Simulation summary

According to rev-vdW-DF2, Mg2Ga2Se4S in P-3m1 has a ρ of 4.31 g/cm³ and an energy relative to competing phases of 24 meV/atom.
At the r2SCAN level, Ba3Mo2O7 in I4/mmm shows a maximum magnetic moment on an individual atom of 0.85 μ_B and a magnetic polarization J of 0.00 T.
At the Boltzmann equation in the hybrid HSE06 level, Sr2BiScO6 in P21/c shows a wave-like tunneling fraction of κL at room temperature from the Boltzmann transport equation with HSE06 of 11.46 %, a κL anisotropy (max/min) at room temperature from the HSE06 phonon BTE of 1.09, a HSE06 lattice thermal conductivity along the least conductive direction at room temperature of 3.59 W/(m K), an avg. phonon linewidth/frequency (300 K, BTE, HSE06) of 2.84 % and an orientationally averaged κph at room temperature from the BTE with HSE06 force constants of 3.75 W/(m K).
At the r2SCAN level, the (10-12) surface of C40 NbSi2 in P6222 shows a work function φ of 4.75 eV. Experiment gives NbSi2 (P6222) a work function of 4.34 eV.
According to r2SCAN, ordered ZnGeAs1.5P0.5 in C2 has a theoretical band gap of 0.91 eV.
According to Boltzmann equation in r2SCAN, MgBe2Se3 in Cmc21 (temperature: 300, grain: 20) has an orientation-averaged phonon thermal conductivity at room temperature from r²SCAN Boltzmann transport calculations of 20.29 W/(m K), a lowest principal lattice thermal conductivity at room temperature from the phonon Boltzmann equation with r2SCAN force constants of 18.12 W/(m K), a r2SCAN Boltzmann-transport lattice thermal conductivity anisotropy (highest/lowest direction) at room temperature of 1.20, a mean relative spectral width of the phonon modes at room temperature from Boltzmann transport theory at the r²SCAN level of 0.60 %, an off-diagonal fraction κOD/κL at room temperature (BTE, r2SCAN) of 0.67 % and a r²SCAN κl,avg at room temperature and grain size d = 20 nm of 4.15 W/(m K).
According to HSE06, o-zirconium(IV) nitride has a theoretical lowest direct bandgap of 2.02 eV, a ρ of 6.38 g/cm³ and an energy relative to competing phases of -17 meV/atom. Measurements on Zr3N4 (cubic (c-Zr3N4), I-43d) find a band gap of 1.6 eV. Measurements on Zr3N4 (phase not stated) find a density of 5.9 g/cm³.
According to r2SCAN, the (01-13) surface plane of Sr5Nb4O15 in P-3m1 has a surface energy of 0.95 J/m2.
At the r2SCAN+rVV10 level, L12 AgAu3 in Pm-3m shows an enthalpy of formation of -0.06 eV per atom.
At the r2SCAN level, Sc2Cu2In in P4/mbm shows a B0 of 93 GPa.
At the r2SCAN level, PuRuB4 in Cmmm shows a ρ of 10.48 g/cm³, an energy relative to competing phases of -53 meV/atom, an energy of cohesion of 6.33 eV per atom and a density of states at the Fermi level of 0.34 per eV per atom.
At the r2SCAN+rVV10 level, AuSbSe in Pca21 shows a net magnetic moment μ of 0.00 Bohr magnetons per atom.
At the r2SCAN's bands fitted to HSE06's (with spin-orbit coupling) level, CsZnTiOF5 in Imma shows a band gap (+) or band overlap (−) of the band structure used, in HSE06 with SOC of 4.95 eV.
According to r2SCANh, CdAl4P4Se in Cm has a volume per atom of 21.7 Å3/atom.
According to r2SCAN+rVV10, Mg2Ga2Se2S3 in P-3m1 has a B0 of 43 GPa.
According to Boltzmann equation in the hybrid HSE06, CaY2Se2S2 in P2/m (temperature: 300) has an orientationally averaged κph at room temperature from the BTE with HSE06 force constants of 5.19 W/(m K), a lattice thermal conductivity along the least conductive direction at room temperature (BTE, HSE06) of 3.11 W/(m K), a κL anisotropy (max/min) at room temperature from the HSE06 phonon BTE of 2.17, an avg. phonon linewidth/frequency (300 K, BTE, HSE06) of 1.14 % and a wave-like tunneling fraction of κL at room temperature from the Boltzmann transport equation with HSE06 of 2.48 %.
According to optB86b-vdW, CaCu2S2 in P-3m1 has a theoretical band gap of 1.20 eV.
At the Boltzmann equation in r2SCAN+rVV10 level, ordered SnTe0.875Se0.125 in R3m shows a mean relative spectral width of the phonon modes at room temperature from Boltzmann transport theory at the r²SCAN level of 3.35 %.
According to r2SCAN+U, clinopyroxene manganese metagermanate (remark: without scattering by spins) has a κph,a (300 K, r2SCAN+U BTE) of 4.99 W/(m K), a lattice contribution to the thermal conductivity along b at room temperature (Peierls–Boltzmann equation, r2SCAN with a Hubbard U correction) of 4.54 W/(m K), a κph ∥ c (300 K, BTE, r2SCAN with Hubbard U) of 6.53 W/(m K), a largest principal value of the r2SCAN+U BTE lattice thermal conductivity tensor at room temperature of 7.59 W/(m K) and an average κL at room temperature without isotope scattering (r2SCAN+U, phonon BTE) of 5.56 W/(m K).
At the self-consistent phonons (a learned potential corrected by PBEsol, on DFT's structure as the potential relaxed it when warm) level, Sr3Sc2O6 in I4/mmm (temperature: 300) shows a SCPH static-limit frequency of the lowest superlattice phonon at room temperature with a potential corrected to the PBEsol level of -20 1/cm, a static SCPH frequency of the lowest cell-doubling mode at room temperature with a PBEsol-corrected potential of -20 1/cm, a lowest static ω_opt(Γ) (SCPH, 300 K, PBEsol-corrected potential) of 75 1/cm, a degree of anharmonicity at room temperature with zero-point vibrations included, from SCPH using a PBEsol-corrected machine-learning potential of 0.258, an atomic volume at room temperature from SCPH with a PBEsol-corrected machine-learning potential of 14.95 Å3/atom and a SCPH phonon stabilisation temperature with an interatomic potential corrected to PBEsol of 370 K.
At the r2SCAN+rVV10 level, the (201) surface plane of ZrRhCu2 in Pmmn shows a surface energy of 2.08 J/m2.
According to rev-vdW-DF2, BaAgSeF in P4/nmm has a net magnetic moment μ of 0.00 Bohr magnetons per atom.
At the r2SCAN+rVV10 level, the (101) surface plane of TaNb4C4 in C2/m shows a surface energy of 2.37 J/m2.
According to r2SCAN, the (001) surface of Ca4Cu in C2/m has a work function φ of 2.84 eV.
According to r2SCAN, half-Heusler TiPdSn has a lattice thermal conductivity along the a axis at room temperature from the Boltzmann transport equation with r2SCAN of 14.53 W/(m K), a BTE-calculated b-direction phonon thermal conductivity κph at room temperature in r2SCAN of 14.53 W/(m K), a phonon thermal conductivity along the c axis at room temperature from r2SCAN Boltzmann transport calculations of 14.53 W/(m K), a phonon mean free path at 50% cumulative lattice thermal conductivity at room temperature (BTE, r2SCAN) of 95.0 nm, an isotopically pure average lattice thermal conductivity at room temperature (r2SCAN, BTE) of 15.17 W/(m K) and a Γ_4ph/Γ_total of heat-carrying phonons at room temperature (r2SCAN, BTE) of 4.8 %.
At the HSE06+D3 level, Nd2GeI2 in P-3m1 shows a ρ of 6.07 g/cm³ and an energy relative to competing phases of -12 meV/atom.
According to r2SCAN+rVV10, Cd2ZnSe3 in Imm2 has a ρ of 5.56 g/cm³, an energy relative to competing phases of 8 meV/atom and an energy of cohesion of 2.83 eV per atom.
At the r2SCAN level, 2H-BaCoO3 in P63/mmc shows a theoretical band gap of 0.00 eV.
At the r2SCAN level, murdochite-type Ni6MnO8 (remark: the magnetic order is undecided) shows a maximum magnetic moment on an individual atom of 2.55 μ_B, a magnetic polarization J of 0.25 T and a ferromagnetic stabilization energy relative to the lowest competing magnetic order of -144 meV per magnetic atom.
According to rev-vdW-DF2, Pb2La4ICl2 in P-3m1 has an enthalpy of formation of -1.31 eV per atom.
According to HSE06, Y2ZrO5 in Pnma has a theoretical band gap of 4.71 eV.
At the r2SCAN level, the (221) surface plane of Ag2ZnSiTe3S in Cm shows a surface energy of 0.28 J/m2.